Simulation summary

IMgSbSe₂ (C2/m); r2SCAN; electron effective mass: 0.34 mₑ
Sc3Ga2N5 (I-4m2), -1.2% biaxial strain in the (001) plane; r2SCAN; a-axis lattice constant: 3.301 Å; lattice parameter c: 24.10 Å; calculated density: 4.357 g/cm³; average distance from each atom to its closest neighbor: 2.033 Å; minimum first-shell coordination distance d_min of N: 1.976 Å; first-shell N bond distance (max.): 2.094 Å